Calculated properties

According to HSE06 on r²SCAN geometries, a Ga atom (bonded to 4 O; 2.69 Å from the defect) at interstitial H (charge -1; as a hydroxyl; nearest metals Ga at 2.4 Å, In at 2.7 Å, Ga at 2.7 Å, In at 2.9 Å and Ga at 3.2 Å) in a-InGaZnO₄ (cooling rate 3 K/ps) (remark: such values missed their lab check; a learned potential made the glass; it may ionize in a larger cell; metals trap two of the electrons, and in HSE06 such forms are almost never as stable as charge +1) has a ⁷¹Ga QCC (C_Q) of 12.4 MHz.